First-principles data

Compound & System & Functional & Remark & Result \\
\hline
OH-terminated amorphous SiO2 (4.1 OH nm⁻²) & tetrakis(tert-butoxo)hafnium adsorbed on a full inhibitor layer of (dimethylamino)trimethylsilane (bound by SiMe3(NMe2) + H* → SiC3H9* + C2H7N; 2.8 per nm²), 1.45 nm² cell & transition-state theory on optB88-vdW//r2SCAN+rVV10 & not checked against measurements; one patch of a glass that a learned potential made; the slab has a lower form; with estimated vibrations & lg(k_des/s⁻¹), molecular desorption, T = 150 °C 7.8; lg(k_des/s⁻¹), molecular desorption, T = 250 °C 10.3; lg(k_des/s⁻¹), molecular desorption, T = 350 °C 12.0 \\
bare tungsten(110) & HfCl4 adsorbed on a full inhibitor layer of butylphosphonic acid (bound by BuPO3H2 → PC4H10O3* + ½ H2; 5.4 per nm²), 1.48 nm² cell & transition-state theory on optB88-vdW//r2SCAN+rVV10 & not checked against measurements; the reference layer relaxed to a lower form; with estimated vibrations & lg(k_des/s⁻¹), molecular desorption, T = 150 °C 10.9; lg(k_des/s⁻¹), molecular desorption, T = 250 °C 12.0; lg(k_des/s⁻¹), molecular desorption, T = 350 °C 12.7 \\
bare ruthenium(0001) & (diisopropylamino)silane adsorbed on a full inhibitor layer of butanethiol (bound by BuSH → C4H9S* + ½ H2; 5.7 per nm²), less one molecule per cell,, 1.57 nm² cell & transition-state theory on optB88-vdW//r2SCAN+rVV10 & not checked against measurements; with estimated vibrations & lg(k_des/s⁻¹), molecular desorption, T = 150 °C 10.0; lg(k_des/s⁻¹), molecular desorption, T = 250 °C 11.5; lg(k_des/s⁻¹), molecular desorption, T = 350 °C 12.4 \\
amorphous HfO2 with 6.7 OH per nm² & (cyclopentadienyl)tris(dimethylamido)hafnium adsorbed on a full inhibitor layer of aniline (bound by aniline + OH* → C6H6N* + H2O; 4.2 per nm²), 1.19 nm² cell & transition-state theory on optB88-vdW//r2SCAN+rVV10 & not checked against measurements; one patch of a glass that a learned potential made; with estimated vibrations & lg(k_des/s⁻¹), molecular desorption, T = 150 °C 9.0; lg(k_des/s⁻¹), molecular desorption, T = 250 °C 11.0; lg(k_des/s⁻¹), molecular desorption, T = 350 °C 12.3 \\
Cu2O(100) with a bridging OH density of 5.6 nm⁻², as a model of the native oxide on Cu & HfCl4 adsorbed on a full inhibitor layer of (dimethylamino)trimethylsilane (bound by SiMe3(NMe2) + H* → SiC3H9* + C2H7N; 2.8 per nm²), 1.43 nm² cell & transition-state theory on optB88-vdW//r2SCAN+rVV10 & not checked against measurements; with estimated vibrations & lg(k_des/s⁻¹), molecular desorption, T = 150 °C 12.0; lg(k_des/s⁻¹), molecular desorption, T = 250 °C 12.9 \\
bare Cu(111) & HfI4 adsorbed on a full inhibitor layer of acetylacetone (enol) (bound by Hacac → C5H7O2* + ½ H2; 2.7 per nm²), 1.48 nm² cell & transition-state theory on optB88-vdW//r2SCAN+rVV10 & not checked against measurements; it binds more strongly between the inhibitors; with estimated vibrations & lg(k_des/s⁻¹), molecular desorption, T = 150 °C 11.5; lg(k_des/s⁻¹), molecular desorption, T = 250 °C 12.7 \\
pristine TiN(100) & bis(ethylcyclopentadienyl)ruthenium adsorbed on a full inhibitor layer of CF3COOH (bound by CF3COOH → C2O2F3* + ½ H2; 5.6 per nm²), less one molecule per cell,, 1.78 nm² cell & transition-state theory on rev-vdW-DF2//r2SCAN+rVV10 & not checked against measurements; with estimated vibrations & lg(k_des/s⁻¹), molecular desorption, T = 150 °C 12.6 \\
bare platinum(111) & full inhibitor layer of aniline (bound by aniline → aniline*), 1.67 nm² cell, 1.8 molecules per nm² & transition-state theory on rev-vdW-DF2//r2SCAN+rVV10 & r2SCAN+rVV10 missed its lab check on layers' densities and losses & lg(k_des/s⁻¹), molecular desorption, T = 150 °C 3.2; lg(k_des/s⁻¹), molecular desorption, T = 250 °C 6.4; lg(k_des/s⁻¹), molecular desorption, T = 350 °C 8.5; lg(k_des/s⁻¹), molecular desorption, T = 450 °C 10.0 \\
amorphous Si3N4 with 4.3 NH2 and 4.3 NH per nm² & tetrakis(dimethylamido)titanium adsorbed on a full inhibitor layer of acetylacetone (enol) (bound by Hacac + NH2* → C5H7O2* + NH3; 3.4 per nm²), less one molecule per cell,, 1.16 nm² cell & transition-state theory on optB88-vdW//r2SCAN+rVV10 & not checked against measurements; one patch of a glass that a learned potential made; the slab has a lower form; with estimated vibrations & lg(k_des/s⁻¹), molecular desorption, T = 150 °C 11.9 \\
Si(100)-(2×1), with one Cl on each dimer atom & AsH3 adsorbed, 1.18 nm² cell & transition-state theory on HSE06-D3(BJ)//r2SCAN+rVV10 & not checked against measurements & lg(k_des/s⁻¹), molecular desorption, T = 150 °C 12.7; lg(k_des/s⁻¹), molecular desorption, T = 250 °C 12.9; lg(k_des/s⁻¹), molecular desorption, T = 350 °C 13.0; lg(k_des/s⁻¹), molecular desorption, T = 450 °C 13.1 \\
bare molybdenum(110) & Mo(CO)6 adsorbed on a full inhibitor layer of butyl(dimethylamino)dimethylsilane (bound by SiMe2(nBu)(NMe2) → SiC8H20N* + ½ H2; 2.0 per nm²), less one molecule per cell,, 1.54 nm² cell & transition-state theory on optB88-vdW//r2SCAN+rVV10 & not checked against measurements; with estimated vibrations & lg(k_des/s⁻¹), molecular desorption, T = 150 °C 11.6 \\
θ-TaN(0001), with a full layer of NH in the places of the next N & H2 adsorbed, 0.89 nm² cell & transition-state theory on r2SCAN+rVV10 & not checked against measurements & lg(k_des/s⁻¹), molecular desorption, T = 350 °C 13.0; lg(k_des/s⁻¹), molecular desorption, T = 450 °C 12.9 \\
OH-terminated amorphous Al2O3 (7.2 OH nm⁻²) & tricarbonyl(trimethylenemethane)ruthenium adsorbed on a full inhibitor layer of acetic acid (bound by AcOH + OH* → C2H3O2* + H2O; 5.4 per nm²), less one molecule per cell,, 1.11 nm² cell & transition-state theory on ωB97M-V//r2SCAN+rVV10 & not checked against measurements; one patch of a glass that a learned potential made; the reference layer relaxed to a lower form; the slab has a lower form; with estimated vibrations & lg(k_des/s⁻¹), molecular desorption, T = 150 °C 11.3; lg(k_des/s⁻¹), molecular desorption, T = 250 °C 12.5 \\
amorphous MoO3 with 4.1 × 10¹⁴ OH/cm² (model of Mo native oxide) & MoO2Cl2 adsorbed on a full inhibitor layer of butylphosphonic acid (bound by BuPO3H2 + OH* → PC4H10O3* + H2O; 3.4 per nm²), less one molecule per cell,, 1.46 nm² cell & transition-state theory on r2SCAN+rVV10 & not checked against measurements; one patch of a glass that a learned potential made; the reference layer relaxed to a lower form; with estimated vibrations & lg(k_des/s⁻¹), molecular desorption, T = 250 °C 11.8 \\
OH-terminated amorphous Ta2O5 (4.7 OH nm⁻²) & full inhibitor layer of pyridine (bound by pyridine → pyridine*), 1.27 nm² cell, 1.6 molecules per nm² & transition-state theory on HSE06-D3(BJ)//r2SCAN+rVV10 & r2SCAN+rVV10 missed its lab check on layers' densities and losses; one more molecule would fit; one patch of a glass that a learned potential made; the slab has a lower form & lg(k_des/s⁻¹), molecular desorption, T = 150 °C 2.9; lg(k_des/s⁻¹), molecular desorption, T = 250 °C 5.7; lg(k_des/s⁻¹), molecular desorption, T = 350 °C 7.5; lg(k_des/s⁻¹), molecular desorption, T = 450 °C 8.8 \\